DFT results

Ru_3 cluster on monolayer WS<sub>2</sub>, lowest form found, unreacted with the surface
functional: r2SCAN+rVV10
remark: this method missed its lab check
binding energy per atom against isolated adatoms (positive if bound): 0.81 eV
energy per atom relative to the bulk metal: 3.34 eV
binding energy per atom against free atoms (positive if bound): 3.33 eV

a free-standing (001) film of 6 cation layers cut from monoclinic (P21/c) HfO2, 2×1 cell, bare, doped with 2 Gd for Hf and 1 O vacancy per 53 Å² cell, dopants in the second cation layer
functional: one-shot HSE06 on r2SCAN+rVV10 orbitals and geometries
remark: the same calculation in r2SCAN+rVV10 missed its lab check; includes a move of the O vacancy to the surface; the doped film is only metastable with the dopants in the middle
segregation energy from the film's middle (negative if favorable): -0.474 eV per Gd

monoclinic hafnium oxide, H<sub>i</sub>–Ti<sub>Hf</sub> pair, charge 0, spin 1/2, about C1 symmetry, nucleus: Hf with 7 O at 2.04 to 2.24 Å, 3.51 Å from the atom with the most spin
functional: PBEsol on HSE06 geometries
remark: hardly checked against measurements for such a metal; the isotropic part lacks core polarization
isotropic ¹⁷⁷Hf hyperfine coupling a: 6.01 MHz
axial ¹⁷⁷Hf hyperfine coupling b (A∥ = a + 2b): 0.14 MHz

Ga-Zn-O in the amorphous phase (Ga:Zn at. ratio 5:1), O atom (bonded to 3 Ga; 3.63 Å from the defect) at interstitial H (charge -1; as a hydroxyl; nearest metals Ga at 2.6 Å, Zn at 2.7 Å, Ga at 3.1 Å, Ga at 3.2 Å and Ga at 3.3 Å)
functional: HSE06 on r2SCAN geometries
remark: such values missed their lab check; a learned potential made the glass; metals trap two of the electrons, and in HSE06 such forms are almost never as stable as charge +1; includes a lasting rearrangement of the glass
quadrupole coupling C_Q of ¹⁷O: 6.44 MHz

fragmentation of adsorbed SiCl<sub>3</sub>CH<sub>2</sub>CHCH<sub>2</sub> into CH<sub>2</sub>CHCH<sub>2</sub> and SiCl<sub>3</sub> adspecies on Si-terminated NiSi<sub>2</sub>(111)
functional: harmonic transition-state theory on r2SCAN+rVV10//rev-vdW-DF2
remark: the same calculation in rev-vdW-DF2 missed its lab check on barriers
log10 of the forward rate constant in s⁻¹ (200 °C): -2.2
log10 of the forward rate constant in s⁻¹ (300 °C): 0.6
log10 of the forward rate constant in s⁻¹ (400 °C): 2.6
log10 of the backward rate constant in s⁻¹ (300 °C, per site at unit coverages): -3.1
log10 of the reaction probability per collision from the gas (300 °C): -7.5

gaseous TeH(NHMe), name: hydrido(methylamido)tellurium
functional: ωB97M-V//ωB97X-D3(BJ)
Te 5p share of the extra electron's orbital in the fragmented anion: 99 %
root-mean-square radius of the extra electron's orbital in the fragmented anion: 1.7 Å

niobium nitride (NbN) (space group Fm-3m, #225), in tension along [100], other stresses relaxed
functional: r²SCAN
remark: in r2SCAN the structure is unstable, or nearly so, even before it's strained
strain energy (at 1% tensile strain): 2.1 meV/atom
strain energy (at 2.5% tensile strain): 11.9 meV/atom
strain energy (at 5% tensile strain): 41.7 meV/atom
strain energy (at 7.5% tensile strain): 82.3 meV/atom
strain energy (at 10% tensile strain): 128.4 meV/atom
strain energy (at 12.5% tensile strain): 176.9 meV/atom

gas-phase dissociative ionization e⁻ + SiMe3(OAc) → SiMe3 + OAc⁺ (rearranged) + 2 e⁻
functional: B2GP-PLYP-D3(BJ)//ωB97X-D3(BJ)
remark: not checked against measurements
thermochemical threshold energy at 0 K: 12.86 eV

indium phosphide (InP), H<sub>i</sub>–Vac<sub>P</sub> pair, charge 0, atom: In with 1 H at 2.01 Å and 3 P at 2.53 to 2.60 Å, 2.0 Å from the defect
functional: PBEsol ΔSCF on r2SCAN geometries
remark: such values missed their lab check, which had only other elements; one k-point can split like atoms by about 0.3 eV
core-level In 3d binding-energy shift (relative to the perfect crystal): 0.24 eV

H transfer from H<sub>2</sub>O<sub>2</sub>* to Me-amd* to form HMe-amd* and OOH* on Cu(111), HMe-amd: N,N'-dimethylacetamidine, Me-amd: N,N'-dimethylacetamidinate
functional: harmonic transition-state theory on r2SCAN+rVV10//rev-vdW-DF2
remark: the same calculation in rev-vdW-DF2 missed its lab check on barriers; a lower minimum lies just before the saddle
log10 of the forward rate constant in s⁻¹ (200 °C, per site at unit coverages): 12.7
log10 of the forward rate constant in s⁻¹ (300 °C, per site at unit coverages): 12.3
log10 of the forward rate constant in s⁻¹ (400 °C, per site at unit coverages): 12.0

aqueous [Al(C4H4O6)(H2O)4]⁺, octahedral, singlet, ligand bound by 1 alcohol O and 1 carboxyl O, protonated at alcohol O and carboxyl O; ligand, in any protonation state: L-tartrate
functional: ωB97M-V/SMD//B3LYP-D4 with no outer waters
Wiberg bond order from Al to the ligand's alcohol O: 0.48
Wiberg bond order from Al to the ligand's carboxyl O: 0.42
lowest Wiberg bond order from Al to water: 0.34
highest Wiberg bond order from Al to water: 0.36

underdense amorphous InGaZnO<sub>4</sub> of density 4.75 g/cm³, O atom (of a hydroxyl; neighbours Ga at 1.88 Å (which has 3 O), In at 2.21 Å (6 O); H at 0.964 Å; 0.96 Å from the defect) at an O vacancy holding two H (charge +2; as one H on metal and a hydroxyl; the missing O was bonded to 1 In, 1 Ga and 1 Zn; nearest metals Ga at 1.8 Å, In at 2.1 Å, Zn at 2.6 Å, Ga at 3.1 Å and Zn at 3.8 Å)
functional: LAK ΔSCF on r2SCAN geometries
remark: a learned potential made the glass; without the cell's charged background, about 0.2 eV higher per unit of positive charge
core-level O 1s binding-energy shift (relative to its element's mean in the defect-free film): 2.52 eV

monoclinic (P21/c) ZrO<sub>2</sub> with La on 12.5% and Ti on 6.25% of cation sites and compensating vacancies on 3.12% of O sites, stress-free, one quasi-random Zr26La4Ti2O62 cell
functional: HSE
remark: not checked against measurements
shortest edge of the pseudocubic cell: 5.192 Å
middle edge of the pseudocubic cell: 5.218 Å
longest edge of the pseudocubic cell: 5.370 Å

cubic boron arsenide, F<sub>As</sub> defect, charge +1, 1 unpaired electron, F relaxed off the site, no free-carrier scattering, 1e20 defects/cm³
functional: PBEsol (partly with r2SCAN force constants) + T-matrix and Boltzmann transport
remark: the same calculation in r2SCAN missed its lab check on dopants that give free carriers; leaves out scattering by the defect's spin or reorientation; from a small supercell, whose images affect the defect strongly
mean phonon-defect scattering rate from the force-constant change alone (1.5 THz): 4.7 ns⁻¹
mean phonon-defect scattering rate from the force-constant change alone (2 THz): 250 ns⁻¹
mean phonon-defect scattering rate from the force-constant change alone (3 THz): 50 ns⁻¹
mean phonon-defect scattering rate from the force-constant change alone (4 THz): 130 ns⁻¹
mean phonon-defect scattering rate from the force-constant change alone (6 THz): 95 ns⁻¹
mean phonon-defect scattering rate from the force-constant change alone (8 THz): 82 ns⁻¹

F on O's site in amorphous In-Zn oxide (In:Zn = 2:1), at an O site originally bonded to In at 2.13 Å, In at 2.17 Å, In at 2.18 Å, In at 2.24 Å, Fermi level at the conduction band minimum, against ½F2 and ½O2
functional: DD-PBE0
remark: a learned potential made the glass; not checked against measurements; one site in one model; includes a lasting rearrangement of the glass
formation energy (charge -1): 1.16 eV

beta-silicon nitride, Rh<sub>Si</sub> defect, net spin 1 μB at charge -2 and 0 μB at charge -3, in a metastable form at charge -2
functional: r²SCAN
remark: one charge is never the lowest (negative U); the spin is unsure; a lower electronic state was found; one vibration describes it poorly; such values missed their lab check
Huang Rhys factor (charge -2, from the geometry of charge -3): 45
effective phonon energy (charge -2, along the -2/-3 configuration coordinate): 34 meV
Huang Rhys factor (charge -3, from the geometry of charge -2): 27
effective phonon energy (charge -3, along the -2/-3 configuration coordinate): 42 meV

pair of neutral In and Os atoms in vacuum, lowest electronic state found, classical scattering by the repulsive part of the potential, by centre-of-mass energy
functional: scalar-relativistic r2SCAN
remark: not checked against measurements
momentum-transfer cross section (at 100 eV): 5.51 Å²
momentum-transfer cross section (at 300 eV): 3.59 Å²
momentum-transfer cross section (at 1000 eV): 2.08 Å²
momentum-transfer cross section (at 3000 eV): 1.18 Å²

interstitial H near the interface of pseudomorphic Al0.25Ga0.75N on GaN(0001), 5.2 Å into the Al0.25Ga0.75N from interface 2, the N face, (000-1), of GaN against Al0.25Ga0.75N, bonded to 1 Ga + 1 N at charge +1, bonded to 3 Ga at charge -1
functional: HSE
remark: one site in one model; this method missed its lab check
transition level above valence band of GaN (+1/-1): 2.74 eV
transition level below conduction band of GaN (+1/-1): 0.47 eV
transition level above valence band of Al0.25Ga0.75N (+1/-1): 3.00 eV
transition level below conduction band of Al0.25Ga0.75N (+1/-1): 0.71 eV

gaseous Ag(hfac)(NH3), hfac: hexafluoroacetylacetonato
functional: PBE0-D3(BJ)
dipole moment: 9.12 D
HOMO energy: -6.86 eV
theoretical HOMO-LUMO gap: 5.16 eV
zero-point energy: 274.8 kJ/mol
standard entropy at 298 K: 558 J/(mol K)
harmonic wavenumber of the strongest infrared band: 1185 cm-1

the aqueous oxidation of the Si-H bond of SiH(SiH3)2-H (a cluster model of silicon) by HO2⁻, 1 further explicit water, etchant at 1 mol/L, multistep oxidation
functional: ωB97M-V/SMD//B3LYP-D4
remark: this method missed its lab check; probably too high, as this functional overestimates saddles with a long O-O bond; with so few waters the separated reactants lie too high, so the etchant seems too reactive
gas-phase electronic part of the Gibbs energy barrier at 25 °C: -85.3 kJ/mol
continuum solvation part of the Gibbs energy barrier at 25 °C: 112.1 kJ/mol
zero-point part of the Gibbs energy barrier at 25 °C: 0.5 kJ/mol
thermal enthalpy part of the Gibbs energy barrier at 25 °C: 0.9 kJ/mol
entropic (-TΔS) part of the Gibbs energy barrier at 25 °C: 44.1 kJ/mol

titanium (Ti) (space group P6<sub>3</sub>/mmc, #194), Nb substituting for Ti at the I2 intrinsic stacking fault on (0001)
functional: PBEsol on r2SCAN geometries
remark: not checked against measurements
segregation energy (on the site nearest the fault plane, negative if bound): -0.191 eV

SiF adsorbed on the Rh (111) facet
functional: rev-vdW-DF2
remark: this method missed its lab check
formation energy (against HF(g), SiH4(g) and H2(g)): -3.14 eV

In-doped SrTiO<sub>3</sub> perovskite with 1 In on Ti sites and 1 interstitial hydrogen per 4 f.u., lowest arrangement found, stress-free, space group P1, pseudocubic axes a ≤ b ≤ c
functional: GGA-PBEsol
remark: not checked against measurements; the cell is polar, so this may be a frozen ferroelectric's response; omits the quantum motion that keeps real SrTiO3 non-polar; includes local shifts around the defects
ionic polarization from formal charges: 14.1 μC/cm²

SiHI<sub>2</sub> on Si-terminated h-MoSi<sub>2</sub>(10-11)
functional: optB88-vdW//rev-vdW-DF2
remark: the same calculation in rev-vdW-DF2 missed its lab check; the surface itself rearranges; an adsorbate has partly split; some starts fell apart, so it may be short-lived
formation energy (against HI(g), SiH4(g) and H2(g)): -2.67 eV